DFT results

Task: estimate the PBEsol result for In4Al2P3As3 [Pmm2].
Answer: volume 24.9 Å³/atom

Q: What does r²SCAN give for Ba$_{2}$O$_{6}$TiZr [P4/mmm, no. 123] (input structure in space group P4/mmm)?
A: The volume is 13.8 Å³/atom.